{"compound": "gas-phase reaction PtMe2(cod) → PtMe(cod) + Me", "system": "cod: 1,5-cyclooctadiene", "method": "CCSD(T)//PBE0-D3(BJ)", "remark": "not checked against measurements", "BDE_298 [kJ mol⁻¹]": 300.9}
{"compound": "gas-phase reaction Hf(NMe2)2(OH)2 → Hf(NMe2)(OH)2 + NMe2", "method": "CCSD(T)//PBE0-D3(BJ)", "remark": "not checked against measurements", "BDE_298 [kJ mol⁻¹]": 380.6}
{"compound": "gas-phase reaction SnMe3(CH2SiMe3) → SnMe3 + CH2SiMe3", "method": "ωB97M(2)//PBE0-D3(BJ)", "BDE_298 [kJ mol⁻¹]": 302.7}
{"compound": "gas-phase reaction SbCl2(NiPr2) → SbCl2 + NiPr2", "method": "r2SCAN-D4//PBE0-D3(BJ)", "remark": "not checked against measurements", "BDE_298 [kJ mol⁻¹]": 209.9}
{"compound": "gas-phase reaction GeCl4(NHMe2) → GeCl4 + HNMe2", "method": "r2SCAN-D4//PBE0-D3(BJ)", "remark": "not checked against measurements", "BDE_298 [kJ mol⁻¹]": 33.8}
{"compound": "the gas-phase reaction ZnCl(OEt) → Zn(OEt) + Cl", "method": "ωB97M(2)//PBE0-D3(BJ)", "BDE_298 [kJ mol⁻¹]": 436.8}
{"compound": "gas-phase reaction CuCp(PH3) → CuCp + PH3", "method": "ωB97M-V//PBE0-D3(BJ)", "remark": "this method missed its lab check", "BDE_298 [kJ mol⁻¹]": 162.7, "free energy change ΔG for the reaction at 298 K, 1 bar [kJ mol⁻¹]": 118, "free energy change ΔG for the reaction at 500 K, 1 bar [kJ mol⁻¹]": 86, "free energy change ΔG for the reaction at 700 K, 1 bar [kJ mol⁻¹]": 54}
{"compound": "gas-phase reaction B(NH2)3 → B(NH2)2 + NH2", "method": "ωB97M(2)//PBE0-D3(BJ)", "remark": "not checked against measurements", "BDE_298 [kJ mol⁻¹]": 524.6}
{"compound": "gas-phase reaction W(O)Et4 → W(O)Et3 + Et", "method": "ωB97M-V//PBE0-D3(BJ)", "BDE_298 [kJ mol⁻¹]": 172.2, "free energy change ΔG for the reaction at 298 K, 1 bar [kJ mol⁻¹]": 103, "free energy change ΔG for the reaction at 500 K, 1 bar [kJ mol⁻¹]": 58, "free energy change ΔG for the reaction at 700 K, 1 bar [kJ mol⁻¹]": 13}
{"compound": "the gas-phase reaction SnCl3(OEt) → SnCl3 + OEt", "method": "ωB97M(2)//PBE0-D3(BJ)", "remark": "not checked against measurements", "BDE_298 [kJ mol⁻¹]": 313.0}
{"compound": "the gas-phase reaction Se(SiH3)2 → Se(SiH3) + SiH3", "method": "r2SCAN-D4//PBE0-D3(BJ)", "BDE_298 [kJ mol⁻¹]": 304.8}
{"compound": "gas-phase reaction Zr(NMe2)3(OCH2CF3) → Zr(NMe2)3 + OCH2CF3", "method": "PBE0-D3(BJ)", "remark": "not checked against measurements", "BDE_298 [kJ mol⁻¹]": 479.2, "ΔS(298 K, 1 bar) for the reaction [J/(mol K)]": 183}
{"compound": "gas-phase reaction GeCl4(thf) → GeCl4 + THF", "system": "thf: tetrahydrofuran", "method": "ωB97M-V//PBE0-D3(BJ)", "remark": "not checked against measurements; a ligand is only loosely held", "BDE_298 [kJ mol⁻¹]": 18.1, "free energy change ΔG for the reaction at 298 K, 1 bar [kJ mol⁻¹]": -23, "free energy change ΔG for the reaction at 500 K, 1 bar [kJ mol⁻¹]": -54, "free energy change ΔG for the reaction at 700 K, 1 bar [kJ mol⁻¹]": -86}
{"compound": "gas-phase reaction HfF → Hf + F", "method": "CCSD(T)//PBE0-D3(BJ)", "remark": "not checked against measurements; spin-orbit coupling is treated only roughly", "BDE_298 [kJ mol⁻¹]": 658.3}
{"compound": "gas-phase reaction Bi(NMe2) → Bi + NMe2", "method": "r2SCAN-D4//PBE0-D3(BJ)", "remark": "not checked against measurements; a ground state's spin is unsure", "BDE_298 [kJ mol⁻¹]": 131.8}
{"compound": "gas-phase reaction GeCpCl3 → GeCl3 + Cp", "method": "ωB97M-V//PBE0-D3(BJ) in PySCF", "remark": "not checked against measurements", "BDE_298 [kJ mol⁻¹]": 258.7}